{"formula": "monoclinic Cs2RbNpBr6", "sg": "P2_1/c", "xc": "r²SCAN+U", "magnetization M [Bohr magnetons per atom]": 0.40}
{"formula": "orthorhombic Ti3MoC3", "sg": "Cmcm", "xc": "r2SCAN meta-GGA", "optical dielectric constant (real part, 633 nm)": 4.9, "ε_2 at 633 nm": 19}
{"formula": "tetragonal TbRu2Ge2", "sg": "I4/mmm", "xc": "r2SCAN meta-GGA", "minimum Ru–Ge interatomic distance [Å]": 2.42, "minimum Tb–Ru interatomic distance [Å]": 3.24}
{"formula": "tetragonal Y4Ir3Pd", "sg": "P4/mmm", "case": "Ir-193 Moessbauer spectrometry", "xc": "r2SCAN meta-GGA", "average Mössbauer isomer shift (IS) referenced to iridium metal [mm/s]": 1.62}
{"formula": "orthorhombic BaZnIn2Ge", "sg": "Imm2", "xc": "r2SCAN meta-GGA", "Zn NQCC (absolute value) [MHz]": 7.32, "frequency of the uppermost Zn NQR line [MHz]": 2.03, "Ge-site V_zz [×10²¹ V/m²]": -2.92, "electric field gradient asymmetry η at the germanium nucleus": 0.37, "Ge NQCC (absolute value) [MHz]": 13.9, "frequency of the uppermost Ge NQR line [MHz]": 2.28}
{"formula": "Ba2CuO2Br", "sg": "R-3m", "xc": "r²SCAN+rVV10", "B/G": 3.16, "speed of longitudinal sound waves [km/s]": 3.74, "transverse wave speed c_T [km/s]": 1.77, "Debye velocity [km/s]": 1.99, "T_Debye [K]": 201, "amorphous limit of the lattice thermal conductivity [W/mK]": 0.46}
{"formula": "cubic YPd4Ge12", "sg": "Im-3", "xc": "r2SCAN meta-GGA", "dip position in the reflection spectrum [nm]": 620, "reflectance R(λ_dip) [%]": 56}
{"formula": "TlPaOS2", "sg": "P4/mmm", "xc": "r2SCAN meta-GGA", "effective mass of conduction electrons within the a–b plane [m₀]": 1.4, "conduction-band effective mass along c [m₀]": 5.7}
{"formula": "BaGaIrO6", "sg": "P312", "xc": "r2SCAN meta-GGA", "mean combined spin moment of each Ir atom and the polarization it induces [μ_B]": 1.81}
{"formula": "La3Ni4Al7", "sg": "C2/m", "xc": "r2SCAN meta-GGA", "mean Bader charge on lanthanum atoms [e]": 1.30, "mean Bader charge on nickel atoms [e]": -2.02, "mean Bader charge on aluminum atoms [e]": 0.60}
{"formula": "hexagonal Co", "sg": "P6/mmm", "xc": "r2SCAN meta-GGA", "minimum Co–Co interatomic distance [Å]": 2.27}
{"formula": "monoclinic Ca3CuAu", "sg": "C2/m", "xc": "r2SCAN meta-GGA", "3d orbital population per Cu atom (occupied states)": 9.9, "occupied Cu 3d band centre relative to E_F [eV]": -3.12, "5d orbital population per Au atom (occupied states)": 9.9, "occupied Au 5d band centre relative to E_F [eV]": -4.73}
{"formula": "Mg2Mn3ScS8", "sg": "C2/m", "xc": "r2SCAN meta-GGA", "plasma frequency ω_p [eV]": 1.05, "RMS Fermi velocity [×10⁵ m/s]": 1.97, "ρ_0λ product [×10⁻¹⁶ Ω m²]": 99.4, "lowest plasma frequency ω_p [eV]": 0.84, "maximum plasma frequency [eV]": 1.21, "ρλ product along the best axis [×10⁻¹⁶ Ω m²]": 68.9}
{"formula": "tetragonal Rb2ZnSnSe4", "sg": "I-42m", "xc": "r²SCAN+rVV10", "Zn NQCC (absolute value) [MHz]": 4.98, "frequency of the uppermost Zn NQR line [MHz]": 1.49, "Sn-site V_zz [×10²¹ V/m²]": -4.13, "electric field gradient asymmetry η at the tin nucleus": 0.00, "Se-site V_zz [×10²¹ V/m²]": 29.4, "electric field gradient asymmetry η at the selenium nucleus": 0.61}
{"formula": "monoclinic HfFe3P2", "sg": "C2/m", "xc": "r2SCAN meta-GGA", "spin contribution to the total magnetic moment with SOC [μB per formula unit]": 0.38}
{"formula": "monoclinic RbNaHfS3", "sg": "C2/c", "xc": "r²SCAN + spin-orbit coupling", "spin splitting of the valence band [meV]": 0.00, "k-linear spin-splitting coefficient of the valence band [eV Å]": 0.00, "spin splitting of the conduction band [meV]": 0.00, "conduction-band spin-splitting coefficient α [eV Å]": 0.00}
{"formula": "monoclinic SrZrV2O8", "sg": "C2/m", "xc": "r2SCAN meta-GGA", "E_g (r2SCAN, no SOC) [eV]": 3.37}
{"formula": "triclinic SrWO2N", "sg": "P1", "xc": "r2SCAN meta-GGA", "volume per atom [Å³/atom]": 12.6}
{"formula": "Ba6PtIn2O", "sg": "Fm-3m", "xc": "r2SCAN meta-GGA", "Ba-site V_zz [×10²¹ V/m²]": -9.97, "electric field gradient asymmetry η at the barium nucleus": 0.00, "Ba NQCC (absolute value) [MHz]": 56.9, "frequency of the uppermost Ba NQR line [MHz]": 28.5, "Pt-site V_zz [×10²¹ V/m²]": 0.00, "In-site V_zz [×10²¹ V/m²]": 0.00}
{"formula": "orthorhombic Ti5Pt6Zn", "sg": "Immm", "xc": "r2SCAN meta-GGA", "minimum Pt–Zn interatomic distance [Å]": 2.73, "minimum Ti–Pt interatomic distance [Å]": 2.74}
{"formula": "Ge3Te2Se", "sg": "P3m1", "xc": "r²SCAN+rVV10 shifted to the HSE06 gap", "long-wavelength refractive index": 5.57, "electronic part of the relative permittivity (ε_el)": 31.0, "n at 589 nm": 5.85, "double refraction at long wavelengths": 0.476, "birefringence value (Δn) at λ = 589 nm": 0.433, "direct optical absorption onset E_onset at 1 μm⁻¹ [eV]": 0.94}
{"formula": "monoclinic Ga(NO2)(NO3)4", "sg": "C2", "xc": "r²SCAN+rVV10", "mean Bader charge on gallium atoms [e]": 2.02, "mean Bader charge on nitrogen atoms [e]": 0.94, "mean Bader charge on oxygen atoms [e]": -0.48}
{"formula": "monoclinic RbKV2O6", "sg": "C2/c", "xc": "r2SCAN meta-GGA", "mean atoms-in-molecules (AIM) basin volume for Rb [Å³]": 25.1, "mean atoms-in-molecules (AIM) basin volume for K [Å³]": 20.6, "mean atoms-in-molecules (AIM) basin volume for V [Å³]": 7.9, "mean atoms-in-molecules (AIM) basin volume for O [Å³]": 19.3}
{"formula": "Mn3Ru", "sg": "Cmcm", "xc": "r2SCAN meta-GGA", "R(450 nm) [%]": 54, "R(550 nm) [%]": 55, "R(633 nm) [%]": 54, "R(650 nm) [%]": 54}